Computed values

O impurity at the Σ5 (210)[001] symmetric tilt grain boundary in face-centered cubic Ir, one solute per 0.83 nm² of boundary area; DFT-r2SCAN (remark: this method missed its lab check); solute segregation energy to the lowest-energy site from a substitutional site in bulk Ir (negative if bound): -1.36 eV